According to SevenNet-l3i5 (machine-learned potential), Cd8TeSe4S3 (space group Cm) has a formation energy from the elements of -0.60 eV atom⁻¹.

At the vdW-DF2 level, Mo2VSe6 (space group Cm) (remark: doubtful: it includes the strain energy of another functional's geometry) shows a formation energy from the elements of -0.47 eV atom⁻¹.